Crystal  Space group  Method  S 3p PDOS per atom integrated over occupied states  Occupied S 3p band center relative to the valence band maximum [eV]
Tl2Sn2S3  C2/c, no. 15  r2SCAN+rVV10  4.6  -2.69